Relaxed structures from a DFT study of these cases:
- O on N's site with added H near the interface of Al2SiO5 on GaN(0001)
- O on N's site near the interface of Al2SiO5 on GaN(0001)

They can include metastable forms and reference structures, such as a clean host or a free molecule. Learned potentials proposed many of the starting structures, and made any amorphous part.

A periodic cell (Al30Ga75H5N74O77Si15), relaxed in r2SCAN:
276
Lattice="11.4785 0 0 -0.4415 11.47 0 0.5053 -0.5656 23.5528" pbc="T T T"
N 3.599 0.934 0.002
N 0.467 1.663 0.049
N 7.257 8.603 0.023
N 1.004 10.14 0.027
N 2.705 3.979 0.064
N 8.089 5.556 0.076
N 10.296 7.85 0.06
N 9.394 10.873 0.08
Ga 8.472 0.725 0.502
Ga 5.404 1.502 0.463
Ga 3.647 7.524 0.504
Ga 5.871 9.835 0.532
Ga 10.694 3.007 0.648
Ga 7.58 3.739 0.55
Ga 4.518 4.518 0.57
Ga 1.423 5.3 0.623
Ga 9.889 6.01 0.611
Ga 6.708 6.83 0.616
Ga 2.832 10.559 0.557
Ga 2.243 2.207 0.65
Ga 0.598 8.339 0.654
Ga 8.947 9.081 0.722
Ga -0.317 11.38 0.718
N 5.43 1.454 2.434
N 8.488 0.687 2.485
N 7.61 3.747 2.517
N 4.52 4.492 2.542
N 3.619 7.53 2.485
N 5.881 9.883 2.488
N 2.784 10.624 2.52
N 2.28 2.215 2.564
N 10.696 2.982 2.594
N 1.43 5.3 2.575
N 9.84 6.048 2.572
N 6.733 6.815 2.576
N 0.581 8.347 2.592
N 8.964 9.101 2.64
N -0.323 11.375 2.64
Ga 3.66 0.967 3.096
Ga 4.115 9.307 3.078
Ga 6.722 0.184 3.158
Ga 0.539 1.704 3.242
Ga 8.918 2.469 3.175
Ga 5.845 3.227 3.159
Ga 2.756 4.002 3.182
Ga 11.15 4.769 3.215
Ga 8.057 5.532 3.181
Ga 4.956 6.283 3.161
Ga 1.895 7.064 3.225
Ga 10.294 7.824 3.239
Ga 7.17 8.598 3.207
Ga 1.043 10.125 3.238
Ga 9.37 10.897 3.232
N 3.637 1.037 5.006
N 4.132 9.26 4.997
N 6.72 0.174 5.126
N 8.929 2.459 5.134
N 5.847 3.225 5.122
N 2.743 4.003 5.146
N 8.062 5.529 5.142
N 4.96 6.274 5.125
N 0.543 1.695 5.194
N 11.149 4.758 5.164
N 1.874 7.064 5.178
N 10.302 7.845 5.191
N 7.174 8.598 5.163
N 1.087 10.149 5.22
N 9.398 10.89 5.183
Ga 2.933 10.67 5.62
Ga 0.139 -0.093 5.845
Ga 8.486 0.681 5.787
Ga 5.373 1.441 5.77
Ga 2.319 2.214 5.777
Ga 10.691 2.973 5.788
Ga 7.604 3.736 5.763
Ga 4.519 4.5 5.762
Ga 1.435 5.276 5.795
Ga 9.832 6.045 5.777
Ga 6.716 6.802 5.762
Ga 3.655 7.56 5.765
Ga 0.596 8.367 5.844
Ga 8.938 9.1 5.802
Ga 5.806 9.856 5.784
H 3.967 10.976 6.76
N 8.481 0.68 7.742
N 5.362 1.47 7.74
N 10.697 2.964 7.743
N 7.597 3.727 7.721
N 4.495 4.511 7.722
N 1.436 5.266 7.748
N 9.829 6.028 7.723
N 6.698 6.791 7.719
N 3.629 7.586 7.73
N 11.56 -0.11 7.82
N 2.309 2.162 7.768
N 0.562 8.353 7.806
N 8.929 9.086 7.762
N 5.816 9.844 7.761
Ga 6.697 0.189 8.342
Ga 8.045 5.526 8.307
O 2.619 10.562 8.315
Ga 0.52 1.684 8.409
Ga 8.929 2.466 8.375
Ga 5.817 3.251 8.368
Ga 2.75 3.985 8.388
Ga 11.149 4.749 8.362
Ga 4.934 6.282 8.394
Ga 1.886 7.051 8.408
Ga 10.262 7.805 8.376
Ga 7.154 8.568 8.373
Ga 9.324 10.866 8.436
Ga 3.639 0.923 8.461
Ga 4.081 9.3 8.487
Ga 0.85 10.089 8.623
N 8.063 5.54 10.235
N 6.693 0.219 10.269
N 8.937 2.482 10.339
N 5.806 3.26 10.317
N 11.159 4.744 10.315
N 1.89 7.047 10.345
N 10.297 7.797 10.318
N 7.14 8.559 10.316
N 3.629 0.92 10.428
N 0.492 1.678 10.376
N 2.731 3.992 10.36
N 4.926 6.25 10.357
N 4.076 9.274 10.43
N 9.288 10.853 10.419
N 0.915 10.143 10.609
Ga 2.271 2.202 10.914
Ga 7.588 3.789 10.856
Ga 9.817 6.024 10.859
Ga 6.706 6.768 10.892
Ga 5.845 9.876 10.921
Ga 8.417 0.709 10.972
Ga 5.398 1.463 10.958
Ga 10.686 2.997 10.986
Ga 4.49 4.499 11.048
Ga 1.426 5.285 10.969
Ga 0.561 8.283 11.011
Ga 8.902 9.01 11.021
Ga 11.448 -0.065 11.107
Ga 3.639 7.505 11.145
Ga 2.798 10.577 11.126
H 9.029 8.665 12.504
O 6.019 10.374 12.619
O 7.564 3.835 12.705
O 9.782 5.679 12.709
O 6.826 6.407 12.68
O 8.334 1.09 12.841
O 5.446 1.821 12.814
O 2.21 2.104 12.773
O 0.976 8.124 12.813
O 11.062 0.383 12.941
O 11.077 3.157 12.895
O 4.147 4.159 12.919
O 1.18 5.436 12.872
O 3.571 7.05 12.918
O 3.302 10.416 12.896
Al 7.1 2.269 13.417
Al 0.596 1.788 13.54
Al 11.126 4.832 13.498
Al 8.178 5.434 13.512
Al 3.853 2.241 13.615
Al 2.131 6.661 13.802
Al 9.48 0.193 13.908
O 8.131 10.094 14.032
Si 6.443 10.086 14.108
Si 0.55 8.811 14.223
Al 6.332 7.046 14.283
O 1.321 10.206 14.445
Si 2.865 10.79 14.385
Si 4.261 4.769 14.45
O 10.487 8.87 14.487
O 3.447 0.889 14.646
O 8.109 7.038 14.623
O 5.922 8.656 14.622
O 8.75 4.481 14.882
O 5.549 5.598 14.85
Al 8.826 8.631 14.863
O 7.104 2.41 15.086
O 4.074 3.255 15.143
O 2.936 5.515 15.112
O 1.157 7.544 15.132
O 6.468 -0.272 15.169
O 0.772 1.739 15.212
O 11.191 5.246 15.274
O 9.713 0.763 15.485
O 3.544 10.277 15.85
Si 9.758 4.758 16.035
O 8.629 9.229 16.437
Al 0.089 6.752 16.463
Al 1.052 0.819 16.584
Si 6.661 2.447 16.579
Al 5.603 -0.36 16.657
O 5.291 1.533 16.843
Al 3.607 2.414 16.762
O 10.104 3.371 16.859
O 0.747 10.573 16.879
Al 9.484 1.392 17.027
O 1.781 3.512 16.974
Al 2.78 5.056 16.975
O 9.692 6.118 16.96
O 6.605 3.904 17.218
O 2.678 0.979 17.308
O 1.457 6.177 17.442
O 11.15 8.145 17.437
Al 2.65 10.641 17.399
O 7.76 1.609 17.524
Al 0.24 3.244 17.703
O 3.888 6.623 17.69
O 6.707 6.796 17.73
O 4.007 3.898 17.759
Si 8.14 9.709 17.844
O 6.527 10.135 17.759
O 11.307 1.396 17.891
Si 0.383 9.427 17.989
O 9.358 -0.272 18.243
Al 8.427 6.743 18.233
O 2.02 9.065 18.203
O 4.205 10.817 18.22
Si 5.317 6.909 18.521
Al 2.409 7.334 18.453
Al 5.564 4.09 18.595
O 8.432 8.451 18.839
O 11.319 4.111 19.157
Al 5.44 10.072 19.217
O 11.237 10.206 19.222
Al 10.741 0.159 19.259
O 8.823 5.31 19.268
O 4.958 8.312 19.28
Al 7.547 1.731 19.381
O 9.173 2.542 19.412
O 5.383 5.594 19.547
O 6.209 2.823 19.631
Si 9.759 4.087 19.652
O 7.097 0.085 19.959
O 2.069 6.978 20.058
O 10.681 0.906 20.909
O 5.365 10.025 21.077
O 1.75 -0.369 21.289
O 7.681 1.983 21.329
O 1.424 2.567 21.297
O 10.12 3.807 21.281
O 2.331 4.728 21.285
O 9.402 7.297 21.286
O 6.367 7.497 21.328
O 8.06 9.857 21.328
O 4.623 2.628 21.403
O 0.243 8.645 21.443
O 2.942 9.057 21.353
Si 6.256 2.945 21.501
O 6.724 4.485 21.48
Al 5.685 5.875 21.496
O 0.282 6.018 21.462
Si 2.428 6.353 21.491
O 4.062 6.678 21.497
Al 4.62 8.436 21.508
Si 6.773 10.802 21.465
Al 9.444 2.14 21.552
Al 0.464 4.23 21.558
Al 0.835 0.991 21.749
Al 7.946 8.137 21.674
Al 3.059 3.213 21.773
Si 1.528 9.594 21.804
Si 10.884 7.314 21.853
H 4.056 0.369 22.534
H 8.557 5.002 22.608
H 9.905 10.23 22.614
N 7.198 -0.338 23.234
N 9.473 1.935 23.44
N 6.329 2.701 23.4
N 2.318 6.524 23.356
N 11.699 4.169 23.506
N 5.494 5.713 23.51
N 4.646 8.735 23.477

A periodic cell (Al30Ga75H5N74O77Si15), relaxed in r2SCAN:
276
Lattice="11.4785 0 0 -0.4415 11.47 0 0.5053 -0.5656 23.5528" pbc="T T T"
N 3.595 0.911 0.017
N 10.289 7.831 0.048
N 7.248 8.592 0.021
N 1 10.122 0.03
N 0.472 1.65 0.053
N 2.703 3.951 0.066
N 8.08 5.536 0.064
N 9.389 10.861 0.07
Ga 8.465 0.707 0.508
Ga 5.394 1.484 0.481
Ga 3.647 7.514 0.508
Ga 5.862 9.82 0.542
Ga 10.695 2.991 0.649
Ga 7.574 3.722 0.553
Ga 4.515 4.501 0.565
Ga 1.416 5.274 0.606
Ga 9.883 5.985 0.587
Ga 6.706 6.814 0.609
Ga 0.591 8.317 0.641
Ga 2.826 10.539 0.575
Ga 2.247 2.182 0.671
Ga 8.943 9.069 0.706
Ga -0.324 11.365 0.712
N 8.48 0.669 2.487
N 5.412 1.431 2.458
N 7.603 3.723 2.515
N 4.519 4.476 2.537
N 9.832 6.015 2.547
N 3.63 7.528 2.494
N 5.87 9.867 2.502
N 2.77 10.598 2.543
N 2.291 2.179 2.592
N 10.696 2.96 2.593
N 1.429 5.268 2.556
N 6.734 6.795 2.568
N 0.571 8.314 2.579
N 8.956 9.088 2.621
N -0.336 11.36 2.63
Ga 4.109 9.302 3.118
Ga 6.719 0.169 3.17
Ga 3.657 0.924 3.154
Ga 8.915 2.45 3.175
Ga 5.839 3.209 3.161
Ga 2.757 3.979 3.178
Ga 11.149 4.75 3.206
Ga 8.053 5.508 3.173
Ga 4.959 6.265 3.155
Ga 1.903 7.03 3.191
Ga 10.271 7.793 3.199
Ga 7.169 8.578 3.196
Ga 1.011 10.1 3.224
Ga 9.362 10.88 3.231
Ga 0.535 1.68 3.252
N 6.718 0.164 5.134
N 3.639 0.939 5.101
N 8.926 2.445 5.132
N 5.838 3.207 5.12
N 2.752 3.969 5.137
N 8.056 5.504 5.132
N 4.963 6.263 5.117
N 1.896 7.019 5.131
N 10.261 7.804 5.141
N 7.177 8.576 5.148
N 4.121 9.29 5.063
N 0.539 1.67 5.199
N 11.15 4.743 5.153
N 1.011 10.096 5.2
N 9.381 10.875 5.178
Ga 2.83 10.595 5.648
Ga 0.563 8.279 5.715
Ga 8.485 0.671 5.803
Ga 5.385 1.435 5.796
Ga 2.314 2.191 5.795
Ga 10.687 2.961 5.784
Ga 7.598 3.718 5.766
Ga 4.518 4.488 5.763
Ga 1.443 5.243 5.783
Ga 9.82 6.018 5.77
Ga 6.721 6.784 5.757
Ga 3.659 7.542 5.763
Ga 8.939 9.086 5.794
Ga 5.844 9.843 5.791
Ga 11.585 -0.112 5.88
O 3.339 10.674 7.433
N 5.353 1.476 7.747
N 10.667 3.004 7.736
N 7.592 3.728 7.721
N 4.502 4.509 7.719
N 1.444 5.241 7.736
N 9.824 6.037 7.716
N 6.714 6.785 7.71
N 3.651 7.558 7.721
N 0.549 8.142 7.656
N 5.906 9.833 7.747
N 11.473 -0.049 7.836
N 8.462 0.69 7.751
N 2.29 2.197 7.764
N 8.958 9.091 7.752
H 0.89 9.083 7.889
Ga 6.686 0.195 8.34
Ga 8.05 5.52 8.308
Ga 3.594 0.867 8.423
Ga 0.483 1.75 8.398
Ga 8.916 2.468 8.382
Ga 5.815 3.243 8.368
Ga 2.762 3.98 8.39
Ga 11.147 4.769 8.36
Ga 4.958 6.269 8.39
Ga 1.931 6.993 8.398
Ga 10.254 7.812 8.377
Ga 7.196 8.556 8.366
Ga 4.153 9.289 8.411
Ga 9.308 10.876 8.463
Ga 1.114 10.755 8.905
N 8.069 5.557 10.237
N 6.686 0.236 10.269
N 8.932 2.494 10.348
N 5.809 3.281 10.318
N 11.159 4.766 10.313
N 1.88 7.071 10.326
N 10.306 7.829 10.312
N 7.138 8.565 10.304
N 3.639 0.92 10.435
N 0.477 1.69 10.386
N 2.731 4.004 10.363
N 4.928 6.266 10.351
N 4.043 9.323 10.366
N 9.269 10.866 10.454
N 0.895 10.214 10.834
Ga 2.268 2.206 10.91
Ga 7.59 3.807 10.86
Ga 9.823 6.051 10.86
Ga 6.707 6.782 10.895
Ga 5.836 9.89 10.885
Ga 8.399 0.723 10.989
Ga 5.397 1.485 10.95
Ga 10.68 3.021 10.993
Ga 1.427 5.303 10.97
Ga 0.566 8.331 11.007
Ga 8.89 9.021 11.037
Ga 4.488 4.514 11.051
Ga 3.634 7.532 11.11
Ga 11.393 -0.031 11.204
Ga 2.812 10.603 11.213
H 8.993 8.63 12.511
O 6.062 10.331 12.592
O 7.56 3.859 12.71
O 9.786 5.707 12.71
O 6.833 6.429 12.684
O 5.437 1.835 12.814
O 2.201 2.117 12.775
O 0.978 8.095 12.818
O 8.308 1.11 12.858
O 11.073 3.188 12.903
O 4.146 4.174 12.919
O 1.192 5.44 12.871
O 3.572 7.074 12.885
O 3.387 10.384 12.945
O 11.021 0.44 13.005
Al 7.083 2.297 13.42
Al 11.131 4.861 13.499
Al 8.184 5.454 13.516
Al 0.588 1.828 13.564
Al 3.844 2.251 13.617
Al 2.136 6.687 13.782
Al 9.446 0.236 13.953
Si 6.44 10.089 14.102
O 8.131 10.118 14.057
Si 0.558 8.815 14.215
Al 6.336 7.06 14.289
O 1.334 10.211 14.424
Si 2.881 10.79 14.404
Si 4.262 4.78 14.45
O 10.494 8.879 14.48
O 3.437 0.893 14.643
O 8.112 7.056 14.633
O 5.921 8.666 14.639
O 5.553 5.607 14.848
O 8.762 4.496 14.882
Al 8.834 8.65 14.87
O 6.442 -0.26 15.148
O 7.092 2.432 15.088
O 4.064 3.267 15.143
O 2.943 5.539 15.106
O 1.172 7.563 15.138
O 0.773 1.773 15.235
O 11.198 5.269 15.277
O 9.699 0.798 15.527
O 3.544 10.288 15.873
Si 9.766 4.778 16.039
O 8.654 9.247 16.449
Al 0.102 6.769 16.46
Al 1.045 0.825 16.589
Si 6.649 2.455 16.581
Al 5.605 -0.349 16.657
O 5.277 1.545 16.839
Al 3.594 2.433 16.768
O 10.115 3.397 16.875
O 0.751 10.578 16.875
O 1.793 3.532 16.983
Al 2.793 5.078 16.974
O 9.694 6.135 16.964
Al 9.478 1.431 17.068
O 6.612 3.91 17.227
O 2.671 0.992 17.318
O 1.463 6.189 17.445
O 11.156 8.152 17.444
Al 2.653 10.659 17.417
O 7.735 1.6 17.522
Al 0.255 3.256 17.712
O 3.891 6.633 17.695
O 6.711 6.799 17.733
O 4.015 3.913 17.76
O 6.528 10.141 17.756
O 11.313 1.407 17.903
Si 8.144 9.72 17.851
Si 0.386 9.438 17.99
Al 8.431 6.747 18.237
O 2.023 9.079 18.217
O 4.211 10.834 18.232
O 9.348 -0.259 18.269
Si 5.322 6.914 18.523
Al 2.411 7.345 18.459
Al 5.569 4.093 18.601
O 8.427 8.457 18.844
O 11.331 4.098 19.186
Al 5.443 10.078 19.221
O 11.239 10.218 19.221
Al 10.742 0.169 19.265
O 8.827 5.301 19.263
O 4.961 8.317 19.283
Al 7.543 1.722 19.378
O 9.176 2.528 19.363
O 5.388 5.597 19.549
O 6.207 2.818 19.634
Si 9.754 4.07 19.645
O 7.085 0.08 19.968
O 2.068 6.965 20.06
O 10.679 0.902 20.92
O 5.358 10.02 21.086
O 1.748 -0.384 21.295
O 7.691 1.982 21.321
O 1.426 2.549 21.285
O 10.1 3.782 21.275
O 2.334 4.712 21.284
O 9.395 7.294 21.278
O 6.363 7.49 21.329
O 8.053 9.854 21.334
O 4.621 2.606 21.403
O 0.267 5.998 21.449
O 0.243 8.63 21.439
O 2.94 9.045 21.353
Si 6.253 2.931 21.499
Al 0.458 4.212 21.523
O 6.714 4.473 21.485
Al 5.683 5.867 21.494
Si 2.433 6.337 21.489
O 4.062 6.67 21.497
Al 4.617 8.429 21.509
Si 6.764 10.795 21.475
Al 9.445 2.122 21.578
Al 7.94 8.133 21.671
Al 0.839 0.979 21.753
Al 3.057 3.192 21.772
Si 10.878 7.298 21.841
Si 1.526 9.579 21.805
H 4.051 0.344 22.548
H 8.538 4.975 22.597
H 9.895 10.226 22.603
N 7.191 -0.349 23.246
N 6.326 2.679 23.4
N 2.317 6.505 23.353
N 9.47 1.917 23.453
N 11.694 4.146 23.483
N 5.488 5.699 23.51
N 4.64 8.723 23.481

A periodic cell (Al30Ga75H5N74O77Si15, charge +1, net moment 1 μB), relaxed in r2SCAN:
276
Lattice="11.4785 0 0 -0.4415 11.47 0 0.5053 -0.5656 23.5528" pbc="T T T"
N 3.589 0.925 0.029
N 7.242 8.605 0.039
N 0.997 10.136 0.042
N 0.468 1.664 0.062
N 2.697 3.966 0.083
N 8.077 5.554 0.078
N 10.286 7.846 0.065
N 9.386 10.871 0.079
Ga 8.463 0.726 0.491
Ga 5.389 1.496 0.485
Ga 7.573 3.734 0.545
Ga 3.638 7.529 0.521
Ga 5.855 9.832 0.549
Ga 10.686 3.006 0.643
Ga 4.509 4.515 0.575
Ga 1.417 5.295 0.624
Ga 9.879 6.004 0.605
Ga 6.698 6.827 0.618
Ga 2.821 10.553 0.576
Ga 2.242 2.196 0.677
Ga 0.588 8.331 0.654
Ga 8.939 9.08 0.718
Ga -0.328 11.379 0.715
N 8.479 0.688 2.478
N 5.402 1.446 2.474
N 7.6 3.741 2.517
N 3.616 7.551 2.527
N 5.854 9.878 2.523
N 2.289 2.196 2.607
N 10.691 2.98 2.593
N 4.511 4.495 2.553
N 1.427 5.294 2.581
N 9.828 6.039 2.57
N 6.725 6.809 2.582
N 0.566 8.334 2.595
N 8.951 9.099 2.64
N 2.762 10.617 2.554
N -0.34 11.376 2.64
Ga 4.088 9.327 3.134
Ga 6.723 0.186 3.152
Ga 3.647 0.935 3.157
Ga 0.527 1.703 3.242
Ga 8.912 2.468 3.168
Ga 5.837 3.229 3.155
Ga 2.751 4 3.186
Ga 11.143 4.766 3.209
Ga 8.049 5.525 3.176
Ga 4.95 6.283 3.163
Ga 1.885 7.058 3.226
Ga 10.276 7.814 3.227
Ga 7.161 8.59 3.198
Ga 1.007 10.114 3.225
Ga 9.353 10.896 3.22
N 6.738 0.184 5.117
N 3.618 0.96 5.132
N 8.925 2.464 5.131
N 5.835 3.228 5.123
N 8.05 5.525 5.141
N 4.95 6.282 5.131
N 4.078 9.313 5.115
N 0.535 1.696 5.196
N 2.742 3.992 5.154
N 11.143 4.758 5.161
N 1.867 7.058 5.18
N 10.276 7.832 5.182
N 7.161 8.592 5.16
N 1.011 10.126 5.204
N 9.376 10.888 5.174
Ga 2.792 10.626 5.706
Ga 11.578 -0.086 5.827
Ga 8.494 0.691 5.787
Ga 5.401 1.454 5.763
Ga 2.298 2.222 5.8
Ga 10.683 2.98 5.784
Ga 7.6 3.737 5.761
Ga 4.511 4.504 5.766
Ga 1.427 5.268 5.792
Ga 9.819 6.036 5.773
Ga 6.711 6.796 5.763
Ga 3.641 7.544 5.784
Ga 0.562 8.337 5.824
Ga 8.929 9.098 5.792
Ga 5.837 9.865 5.772
H 4.43 11.084 6.632
N 8.496 0.686 7.742
N 5.377 1.464 7.738
N 10.695 2.974 7.739
N 7.599 3.73 7.72
N 4.496 4.511 7.725
N 1.433 5.269 7.744
N 9.831 6.035 7.72
N 6.7 6.793 7.72
N 3.634 7.57 7.739
N 11.571 -0.097 7.799
N 2.301 2.187 7.778
N 0.576 8.359 7.785
N 8.932 9.093 7.751
N 5.825 9.862 7.757
O 2.7 10.604 7.851
Ga 8.051 5.53 8.311
Ga 6.727 0.2 8.359
Ga 3.648 0.984 8.446
Ga 0.512 1.699 8.406
Ga 8.934 2.474 8.38
Ga 5.825 3.266 8.373
Ga 2.749 4.007 8.4
Ga 11.148 4.756 8.364
Ga 4.945 6.273 8.406
Ga 1.883 7.045 8.403
Ga 10.268 7.813 8.368
Ga 7.17 8.562 8.373
Ga 9.338 10.867 8.433
Ga 4.119 9.267 8.467
Ga 0.903 10.11 8.524
N 8.068 5.546 10.237
N 6.708 0.225 10.275
N 8.944 2.487 10.339
N 5.807 3.264 10.316
N 11.164 4.752 10.314
N 1.892 7.048 10.331
N 10.302 7.809 10.303
N 7.138 8.565 10.309
N 3.631 0.903 10.383
N 0.496 1.688 10.365
N 2.738 4 10.367
N 4.931 6.259 10.363
N 4.062 9.3 10.385
N 9.304 10.853 10.41
N 0.971 10.164 10.499
Ga 2.275 2.206 10.902
Ga 7.595 3.793 10.862
Ga 9.825 6.034 10.863
Ga 6.713 6.772 10.902
Ga 5.849 9.884 10.914
Ga 8.437 0.714 10.977
Ga 5.405 1.464 10.951
Ga 10.692 3.006 10.992
Ga 1.426 5.293 10.978
Ga 0.571 8.305 10.965
Ga 8.906 9.013 11.018
Ga 11.473 -0.061 11.072
Ga 4.496 4.506 11.064
Ga 3.629 7.511 11.132
Ga 2.806 10.584 11.138
H 9.016 8.647 12.494
O 6.003 10.36 12.615
O 7.566 3.829 12.706
O 9.787 5.674 12.705
O 6.831 6.403 12.684
O 8.346 1.083 12.84
O 5.45 1.814 12.801
O 2.23 2.083 12.754
O 0.952 8.182 12.762
O 11.083 0.371 12.914
O 11.099 3.156 12.89
O 4.154 4.159 12.926
O 1.179 5.451 12.873
O 3.561 7.073 12.904
O 3.302 10.409 12.888
Al 7.109 2.26 13.42
Al 0.611 1.778 13.53
Al 11.13 4.831 13.506
Al 8.187 5.429 13.518
Al 3.862 2.234 13.618
Al 2.153 6.644 13.816
Al 9.498 0.178 13.901
O 8.133 10.087 14.016
Si 6.445 10.08 14.105
Si 0.544 8.819 14.194
Al 6.345 7.041 14.294
O 1.326 10.206 14.442
Si 2.869 10.781 14.387
Si 4.277 4.756 14.464
O 10.484 8.885 14.476
O 3.46 0.879 14.638
O 8.121 7.032 14.624
O 5.929 8.65 14.621
O 8.771 4.47 14.876
O 5.563 5.59 14.854
Al 8.829 8.629 14.864
O 7.105 2.409 15.087
O 4.083 3.243 15.146
O 2.951 5.51 15.113
O 1.152 7.54 15.089
O 6.471 -0.275 15.163
O 0.791 1.737 15.2
O 11.198 5.247 15.278
O 9.729 0.76 15.473
O 3.55 10.269 15.847
Si 9.765 4.755 16.043
Al 0.092 6.758 16.448
O 8.618 9.235 16.43
Al 1.064 0.835 16.586
Si 6.674 2.446 16.584
Al 5.612 -0.367 16.658
O 5.306 1.529 16.849
Al 3.629 2.412 16.775
O 10.108 3.373 16.874
O 0.756 10.587 16.879
Al 9.495 1.372 17.021
O 1.775 3.518 16.993
Al 2.78 5.055 16.988
O 9.691 6.118 16.961
O 6.615 3.902 17.224
O 2.692 0.984 17.306
O 1.459 6.19 17.431
O 11.15 8.159 17.403
Al 2.654 10.642 17.397
O 7.776 1.611 17.529
Al 0.238 3.25 17.727
O 3.889 6.622 17.697
O 6.705 6.796 17.732
O 4.016 3.9 17.758
Si 8.14 9.708 17.843
O 6.527 10.137 17.762
O 11.31 1.397 17.894
Si 0.385 9.432 17.976
O 9.364 -0.273 18.238
Al 8.426 6.744 18.233
O 2.02 9.065 18.197
O 4.207 10.814 18.218
Si 5.317 6.91 18.527
Al 2.41 7.338 18.454
Al 5.572 4.093 18.6
O 8.435 8.452 18.838
O 11.316 4.111 19.187
Al 5.438 10.073 19.222
O 11.24 10.198 19.218
Al 10.747 0.152 19.262
O 8.816 5.315 19.274
O 4.96 8.312 19.29
Al 7.539 1.726 19.385
O 9.162 2.546 19.451
O 6.201 2.82 19.64
O 5.385 5.595 19.555
Si 9.75 4.095 19.671
O 7.093 0.078 19.961
O 2.068 6.97 20.056
O 10.679 0.902 20.912
O 5.353 10.028 21.088
O 1.747 -0.37 21.304
O 7.662 1.966 21.346
O 1.416 2.565 21.305
O 10.108 3.819 21.3
O 2.33 4.723 21.301
O 9.392 7.295 21.299
O 6.357 7.495 21.345
O 8.047 9.858 21.345
O 4.611 2.604 21.417
O 2.933 9.048 21.366
Al 9.433 2.142 21.539
Si 6.241 2.931 21.509
O 6.7 4.474 21.501
Al 5.673 5.872 21.5
O 0.29 6.024 21.474
Si 2.418 6.351 21.494
O 4.052 6.677 21.509
Al 4.612 8.434 21.514
O 0.233 8.649 21.454
Si 6.76 10.804 21.476
Al 0.459 4.229 21.553
Al 7.936 8.138 21.684
Al 0.829 0.99 21.757
Al 3.051 3.203 21.785
Si 1.521 9.592 21.814
Si 10.877 7.315 21.858
H 4.044 0.362 22.561
H 8.546 5 22.61
H 9.898 10.226 22.613
N 7.183 -0.343 23.254
N 9.467 1.934 23.435
N 6.317 2.692 23.42
N 2.315 6.52 23.372
N 11.693 4.168 23.509
N 5.479 5.713 23.53
N 4.634 8.736 23.495
